We ran DFT-PBEsol on MgScCuZn (#216) and found that its elastic tensor component C44 is 68.36 GPa, its Voigt-Reuss-Hill Poisson ratio ν_VRH is 0.265, its polycrystalline longitudinal sound velocity is 5.310 km s⁻¹, its isotropic aggregate VS is 3.003 km s⁻¹ and its θD^el is 391.8 K.

We ran PET-OMat-S (machine-learned potential) on hexagonal Pd2Ge (P-62m) and found that its elastic tensor component C44 is 73.52 GPa, its Voigt-Reuss-Hill Poisson ratio ν_VRH is 0.390, its polycrystalline longitudinal sound velocity is 4.367 km s⁻¹, its isotropic aggregate VS is 1.854 km s⁻¹ and its θD^el is 250.7 K.